Calculated properties

HSE06 predicts that Sr2CuO2F2 (I4/mmm) has a calculated band gap of 0.0 eV. PBEsol predicts that InBi (P4/nmm) has an a-axis length of 4.896 Å, a lattice constant c of 4.871 Å, a ρ of 9.210 g/cm³, a mean NN distance of 3.130 Å, a shortest center-to-vertex distance in the In coordination polyhedron of 3.130 Å and a distance from indium to the furthest atom in its first coordination sphere of 3.811 Å. Experimentally, it has a = 5.015 Å (tetragonal PbO (B10) type, X-ray diffraction). PBEsol gives Y2Zr2O7 (C2/m) a calculated smallest direct gap of 4.461 eV. r2SCAN predicts that Si5GeP8 (R-3m) has a V/N of 17 A^3/atom. PET-OMAD-S (machine-learned potential) predicts that BiAlTe3 (P2_1/m) has a lowest ω_opt(Γ) (< 0 if imaginary) of 39.57 cm^-1, a κ_l,avg (300 K) of 1.031 W/(m K) and a Tr(κ_L)/3 at 300 K with zero isotopic mass variance of 1.035 W/(m K). r2SCAN gives LaYO3 (Imma) (remark: without LO-TO splitting) a top zone-centre optical mode of 638 cm^-1. HSE06 gives Pb4S3Se (P4/mmm) (on the lattice of Ca4S3Se) a calculated band gap of 0.2 eV. rev-vdW-DF2 gives ScNi4Au (F-43m) (+3.6% uniaxial strain along [111]) a V/N of 13 A^3/atom. r2SCAN gives Al4PAsSb2 (Amm2) (lattice fixed to that of Ga4PAsSb2) a mean NN distance of 2.482 Å and a mean distance between the aluminum site and the 4 closest atoms of 2.535 Å. PBEsol predicts that SrHfP2 (R-3m) has a calculated band gap of 0.0 eV. EV93 gives CaAuP (P6_3/mmc) a calculated band gap of 0.0 eV. r2SCAN predicts that Cd2Ag3 (Immm) (ε_[001] = -1.5%, uniaxial) has a lowest ω_opt(Γ) (< 0 if imaginary) of 48.59 cm^-1.